Computed values

TiMoS$_4$ [P$\bar{3}$m1], temperature: 300, bands: hse06, doping: 20 by Boltzmann transport with scattering in proportion to the density of states (r2SCAN's bands fitted to HSE06's, with spin-orbit coupling) -> Seebeck coefficient with 10²⁰ electrons per cm³ at 300 K, with scattering in proportion to the density of states -2 μV/K, Seebeck coefficient with 10²⁰ holes per cm³ at 300 K, with scattering in proportion to the density of states 25 μV/K
Hf$_4$Te$_3$Se$_3$S$_2$ [P3m1], temperature: 300, bands: hse06, doping: 20 by Boltzmann transport with scattering in proportion to the density of states (r2SCAN's bands fitted to HSE06's, with spin-orbit coupling) -> Seebeck coefficient with 10²⁰ electrons per cm³ at 300 K, with scattering in proportion to the density of states -80 μV/K, Seebeck coefficient with 10²⁰ holes per cm³ at 300 K, with scattering in proportion to the density of states 44 μV/K
Ga$_2$GeSi$_5$As$_2$ [R$\bar{3}$m], temperature: 300, bands: hse06, doping: 20 by Boltzmann transport with scattering in proportion to the density of states (r2SCAN's bands fitted to HSE06's, with spin-orbit coupling) -> Seebeck coefficient with 10²⁰ electrons per cm³ at 300 K, with scattering in proportion to the density of states 48 μV/K, Seebeck coefficient with 10²⁰ holes per cm³ at 300 K, with scattering in proportion to the density of states 30 μV/K